First-principles data

Formula  Space group  Case  Method  Remark  Result
MgLaYAl  P42/mmc  -  MACE-MPA-0 (machine-learned potential)  -  volume 27 Å³/atom
tetragonal ScZrBi  I4/mmm, no. 139  -4.5% biaxial strain in the (110) plane, other dimensions held  DFT (r2SCAN)  -  calculated Eg 0.0 eV
CrBO4  I-4  -  r2SCAN+rVV10  -  CBM effective mass 3.84 mₑ
monoclinic AgCrP₂S₆  P2/c, no. 13  -  rev-vdW-DF2  not the ground state; doubtful  direction-averaged hole mass mh (harmonic mean) 2.089 mₑ
tetragonal Sc₅PdAl₄  P4/mmm, no. 123  on the lattice of Sc5PdGa4  WC  doubtful  near-Fermi-level density of states (DOS, window half-width ≈ 0.2 eV) 0.395 states/eV per atom
RuTiTaO6  P42nm  -0.5% biaxial strain in the (001) plane  BEEF-vdW  -  magnetization M 0.1 μ_B/atom
tetragonal Na₅CuN₂  I4/mmm, no. 139  +0.5% uniaxial strain along [001]  DFT (PBEsol)  -  near-Fermi-level density of states (DOS, window half-width ≈ 0.2 eV) 0.429 states/eV per atom; E_strain 0.135 meV/atom; σ (uniaxial, tension positive) 0.546 GPa
trigonal InAl₃As₂P₂  P3m1, no. 156  -1.5% uniaxial strain along [11-20]  DD-PBE0  -  calculated Eg 2.0 eV
monoclinic RbGaP  C2/m, no. 12  -  PET-MAD-S 1.6 (machine-learned potential)  -  volume 25 Å³/atom
orthorhombic Ag₅Co₂S₄Br  Imm2, no. 44  -  DFT (PBEsol)  -  ρ 6.703 g/cm^3; average nearest-neighbour interatomic distance 2.424 angstrom; cell length a 8.434 angstrom; lattice parameter b 8.460 angstrom; cell length c 6.008 angstrom; average distance from the Ag site to its first coordination shell 2.937 angstrom
cubic MgPtNiIn  F4̄3m, no. 216  at 6 GPa  PBEsol+DMFT  -  maximum dynamically screened moment of a d shell in the paramagnetic state 0.117 μ_B; largest instantaneous d-shell magnetic moment 0.914 μ_B; quasiparticle mass renormalization 1.258
rhombohedral Mg₃V₂Se₈  R3̄m, no. 166  -  PET-OMAD-S (machine-learned potential)  without LO-TO splitting  highest-frequency Γ mode without LO–TO splitting 434 cm⁻¹